{"compound": "bare Co(0001)", "system": "surface Co atom (bonded to H and 9 Co, and to S of the adsorbate; 0.1 Å above the adsorbate-free surface's top heavy atom) beside the adsorbed product of the step EtSH → SEt* + H* (EtSH dissociates at a bond to H), coverage 1.19 per nm²", "method": "PBEsol ΔSCF on r2SCAN+rVV10 geometries", "remark": "its lab check passed, but had no case like this; the product may have lower forms; about the mean of a spin-split line", "Co 2p3/2 binding energy shift relative to the substrate peak [eV]": -0.11}
{"compound": "6.25% Si-substituted polar orthorhombic HfO2 (Pca21) with layer-by-layer dopant filling of adjacent cation planes normal to b", "system": "Hf30Si2O64 supercell, zero stress", "method": "r2SCAN", "remark": "not checked against measurements; the polar phase is strongly distorted; uncertain, as one strain is very soft", "Hill bulk modulus, BH [GPa]": 193, "modulus of rigidity (Hill average) [GPa]": 70}
{"compound": "trisilylamine adsorbed on bare monoclinic HfO2(-111)", "system": "intact molecule, surface coverage 0.76 nm^-2", "method": "r2SCAN+rVV10", "remark": "at best metastable, as a reacted form is lower in r2SCAN+rVV10", "adsorbate net charge from Bader analysis [e]": 0.18, "adsorption-induced vacuum level shift [eV]": -0.03}
{"compound": "Ge-doped puckered GeS monolayer, Ge on the S sublattice, free-standing", "method": "dielectric-dependent range-separated hybrid r2SCAN", "remark": "the defect holds the carrier little better than the perfect sheet does; an unsure charge correction; a charge is only barely stable; such values missed their lab check", "(-1/-2) level relative to the valence band maximum [eV]": 3.13, "(-1/-2) level's depth below the conduction band minimum [eV]": 0.33, "absolute (-1/-2) transition level (vacuum level = 0) [eV]": -3.02}
{"compound": "hydroxylated α-cristobalite SiO2(101) (single silanols, 4.9 OH/nm²)", "system": "band of the Si-O stretch of OH bonded to Si (the lower in wavenumber of 2 such; one mode per cell) at the reacting site after the step O-SiH3* + H2O → O-SiH2(OH)* + H2 (earlier: SiH3(NiPr2) binds at O-H and loses NiPr2 as HNiPr2), cell area 1.6 nm²", "method": "r2SCAN+rVV10", "remark": "such values missed their lab check in r2SCAN+rVV10; the product may have lower forms", "harmonic frequency [1/cm]": 873, "ν̃_harm with H replaced by ²H [1/cm]": 887}
{"compound": "the second intermediate in the aqueous cleavage of the Hf-O bond of HfF3-OSi(OH)3 (a cluster model of a silicate of Hf) by F⁻", "system": "3 further explicit waters, etchant at 1 mol/L, a path on which the metal first binds the new group; at this point: with the bond whole and a new group other than water on the metal", "method": "B3LYP-D4/C-PCM", "Hf–O(leaving group) distance [Å]": 2.326}
{"compound": "aqueous-phase rupture of the Zr–N linkage in Zr(OH)3-NH2, a molecular model of surface-oxidised zirconium nitride, by HF together with H3O⁺", "system": "microsolvated by 3 additional H2O, c(preassociated etchant) = 1 mol/L, entering ligand first adds to the metal center", "method": "ωB97M-V/C-PCM//B3LYP-D4", "remark": "this method missed its lab check; includes the metal's uptake of water; the metal may hold too few waters", "relative Gibbs energy of the pre-reactive complex (25 °C, separated reactants as zero) [kJ mol⁻¹]": -197.1, "relative Gibbs energy of TS1 (Zr-F formation, 25 °C, separated reactants taken as zero) [kJ mol⁻¹]": -144.4, "free energy at 25 °C of the intermediate with the bond unbroken and a new non-aqua ligand on the metal centre, relative to the isolated reactants [kJ mol⁻¹]": -227.4, "G_rel(TS2) at 25 °C (Zr–N bond rupture, isolated reactants = 0) [kJ mol⁻¹]": -186.4, "Gibbs free energy change from the separated reactants to the product complex at 25 °C [kJ mol⁻¹]": -239.1}
{"compound": "formation of [Y(OH)2(H2O)5]⁺(aq) from [Y(OH)(H2O)7]²⁺(aq) with release of H⁺ and H2O into solution", "method": "r2SCAN-D4/SMD//B3LYP-D4 with no outer waters and a literature proton hydration energy", "remark": "the same calculation in ωB97M-V/SMD missed its lab check; the method's mean absolute error on like measurements is 4.0 log units", "pK_a at 25 °C": 9.6}
{"compound": "Ta single atom + V_S(top) in free-standing 1H-MoS2 monolayer", "method": "HSE06+rVV10 on r2SCAN+rVV10 geometries", "remark": "the same calculation in r2SCAN+rVV10 missed its lab check; a lower state that displaces an atom of the sheet isn't counted", "depth of the deepest binding site below the free-atom energy (positive if bound) [eV]": 6.46, "relative energy of the deepest site (zero: adatom on pristine sheet) [eV]": -3.54}
{"compound": "P21/c monoclinic HfO2 with 6.25% Y and 3.12% Si cation-site substitution and 1.56% compensating O-site vacancies", "system": "relaxed lattice parameters and positions (zero stress), one Hf29Y2SiO63 SQS, no configurational averaging", "method": "PBEsol", "remark": "not checked against measurements", "mean optical dielectric constant": 4.81}
{"compound": "PH3 adsorbate on a bare hexagonal La2O3(0001) slab", "system": "intact molecule, surface coverage 0.83 nm^-2", "method": "RPBE-D3//r2SCAN+rVV10", "remark": "not checked against measurements", "ΔE_ads (negative means binding) [eV]": -0.33}
{"compound": "reaction MoO2Br2* + Si* → MoO2Br* + SiBr* on Si-terminated tetragonal MoSi2(112) precovered with 12.1 O per nm²", "system": "surface cell area 1.24 nm²", "method": "r2SCAN+rVV10//rev-vdW-DF2", "remark": "this method puts whole depositions too far uphill; the surface itself rearranges; the layer rearranges into a higher form than its reference, and a lower one may exist; it may split as it lands; the layer has a lower arrangement that the search missed; may include a further rebuilding of the surface", "reaction energy with each species adsorbed separately [eV]": 0.66}